Calculated properties

Calculations on ordered WRu3Si0.5Ge1.5 (I4mm, tetragonal) with MACE-MPA-0 (machine-learned potential) yield a volume of 13.9 Å³ per atom.

With WC, we obtain for the Ni-Cu-In compound Ni2CuIn (P4/mmm, tetragonal) (remark: doubtful) a mean Fermi velocity of 4.044 10⁵ m/s.

With PBEsol, we obtain for silver manganese gallium selenide (AgMn2GaSe4) (I-42m, tetragonal) (at the lattice parameters of AgZn2GaSe4) a magnetic moment of 1.24 μB per atom.

Calculations on titanium vanadium carbide (TiV5C4) (P4/m, tetragonal) with r2SCAN yield a density of states within about 0.2 eV of the Fermi level of 0.506 states/eV per atom.